Calculated properties

Crystal	Symmetry	Case	Method	Remark	Result
TiW2NbSe8	P-6m2	-	r2SCAN+rVV10	-	density of states N(E) averaged over approximately E_F ± 0.4 eV 0.326 states/eV per atom
La3YPt8	Cm	Ca substituting for La (next to 4 La and 12 Pt), 1 in 9	DFT-r2SCAN	-	lattice parameter along the a axis 9.514 angstrom; b lattice parameter 5.492 angstrom; c-axis lattice parameter 9.512 angstrom; average nearest-neighbor distance at the 16-coordinate dopant site 3.251 angstrom; relative change in volume per atom -0.479 %
Ta2Mo2WCrN6	Cm, monoclinic	-	DFT-r2SCAN	-	average distance from Mo to its 6 nearest neighbors 2.198 angstrom; average distance from W to its 6 nearest neighbors 2.193 angstrom
CaMo6Se8	R-3, rhombohedral	-	DFT-r2SCAN	-	density of states N(E) averaged over approximately E_F ± 0.4 eV 0.393 states/eV per atom
Zr2Sn	P4/nmm, tetragonal	(100) surface, 4.1 Å film	DFT-HSE06	doubtful: it includes the strain energy of another functional's geometry	surface energy γ 1.72 J m-2
Mn3Co	-	film, in (0001) orientation,, about 8 Å thick, with Ru for the outermost Co	DFT-HSE06	-	calculated energy band gap 0.00 eV
Y3ScAg2	P4/mmm, tetragonal	(101) surface, 10.2 Å film	DFT-HSE06	-	calculated energy band gap 0.00 eV
ordered CuAlS1.5Te0.5	C2, monoclinic	-	DFT-r2SCAN	-	lattice parameter along the a axis 12.06 angstrom; b lattice parameter 5.474 angstrom; c-axis lattice parameter 5.487 angstrom; calculated density 4.132 g/cm^3; mean nearest-neighbour distance 2.321 angstrom; lattice angle β of the conventional cell 116.1 degrees
BiSbSe3	Pmn2_1, orthorhombic	-	PET-OMat-S+D3(BJ) (machine-learned potential)	-	lowest Γ-point phonon frequency excluding acoustic modes (imaginary reported as negative) 19.04 cm⁻¹
MgPdGa	Pnma	(100) surface, 8.7 Å film	r2SCAN+rVV10+SOC	-	WF 3.71 eV
Li2TlCl3	-	film, in (010) orientation,, about 8 Å thick (on the ordered crystal's own axes), with Rb for the outermost Tl	DFT (LDA)	-	VBM depth below vacuum 6.12 eV
Al2Si2O7	P2_1/c, monoclinic	(010) surface, 14.0 Å film	PBEsol+D3(BJ)	-	VBM depth below vacuum 7.86 eV
YSeF (yttrium selenide fluoride)	P6_3/mmc, hexagonal	(11-20) surface, 7.9 Å film	r2SCAN+SOC	-	VBM depth below vacuum 5.67 eV
La2Ir4NiGe3	P-4m2, tetragonal	Ir-site Ag (site 2 of 3), 1 in 12	DFT-PBEsol	-	substitution energy E_sub 1.27 eV
CrWN2	Cm, monoclinic	Cr-site Mn, 1 in 8	PBEsol+DMFT	-	largest long-lived d-shell local moment in the paramagnetic state 4.266 μB; largest instantaneous d-shell magnetic moment 4.364 μB
Li4UO5	I4/m	-	DFT-HSE06	-	calculated energy band gap 4.14 eV
Ra2CaWO6	Fm-3m, cubic	-	MS0	-	calculated energy band gap 3.16 eV
Pt4Ag5	I4/mmm	(110) surface, 12.0 Å film	DFT-PBEsol	-	WF 5.42 eV
SrPt2In3	Cmcm, orthorhombic	-	DFT-r2SCAN	-	density of states N(E) averaged over approximately E_F ± 0.4 eV 0.336 states/eV per atom
CdZn3S3Te	Imm2	-	DFT-HSE06	-	average volume per atom 23.4 Å³/atom
Pt4NiCu4	I4/mmm	-	DFT-r2SCAN	-	density of states N(E) averaged over approximately E_F ± 0.2 eV 0.757 states/eV per atom; G_VRH 60.53 GPa; E_VRH 165.9 GPa; elastic constant C11 306.8 GPa; elastic constant C12 152.8 GPa; elastic constant C13 191.0 GPa
CrGe2	Pnma, orthorhombic	(001) surface, 12.3 Å film	DFT-PBEsol	-	WF 3.96 eV
Sc3Rh	Pnma, orthorhombic	(010) surface, 12.6 Å film	vdW-DF2	-	WF 2.33 eV
NaVO2F2	P2_1, monoclinic	Na-site Li, 1 in 4	DFT-PBEsol	-	substitution energy E_sub -0.08 eV
La2NbO5	I4/m, tetragonal	Nb-site Fe, 1 in 4	DFT-PBEsol	-	net magnetic moment of the simulation cell (spin only) 3 μB; maximum atom-resolved spin moment 2.245 μB
ordered Mg0.25Hg0.25Zn0.5S	I-42m, tetragonal	S-site Se, 1 in 16	HSEsol	-	calculated max. energy gap near E_F 2.544 eV; calculated energy separation between the highest filled and lowest empty states 2.544 eV
Ca3Mg4	I4/mmm, tetragonal	(101) surface, 11.1 Å film	DFT-r2SCAN	-	surface energy γ 0.73 J m-2
CaZn4Ge3	P4/mmm, tetragonal	Ge-site Ga (5-fold site), 1 in 12	r2SCAN+SOC	-	density of states N(E) averaged over approximately E_F ± 0.4 eV 0.170 states/eV per atom
barite-type TlO4Cl	-	(001) surface, 11.2 Å film	optB86b-vdW	-	VBM depth below vacuum 7.46 eV
W (wolfram)	-	substitutional Na dopant, 1 in 32	DFT-PBEsol	-	substitution energy E_sub 3.78 eV
Ni2GaGeO6	R3	neutral O vacancy (site 1 of 2), 40-atom cell	DFT-HSE06	-	density of states N(E) averaged over approximately E_F ± 0.4 eV 0.085 states/eV per atom; near-E_F spin polarization 94.63 %; net magnetic moment of the simulation cell (spin only) 12 μB; maximum atom-resolved spin moment 1.698 μB
BiSb2GaSe6	-	neutral Sb vacancy (5-fold site) in a sheet, 20-atom cell	DFT (LDA)	doubtful	VBM depth below vacuum 5.53 eV